formula; method; remark; decadic logarithm of the fraction of reactive collisions in the infinite-pressure limit at 100 °C; decadic logarithm of the fraction of reactive collisions in the infinite-pressure limit at 200 °C; decadic logarithm of the fraction of reactive collisions in the infinite-pressure limit at 300 °C; decadic logarithm of the fraction of reactive collisions in the infinite-pressure limit at 400 °C
the gas-phase insertion SiH(CH3)3 + SiCl2 → CH3Si(CH3)2SiHCl2; transition-state theory with Eckart tunneling on ωB97M-V//ωB97X-D3(BJ); "this method missed its lab check on rates; may be far slower at low pressure"; -13.3; -11.6; -10.5; -9.7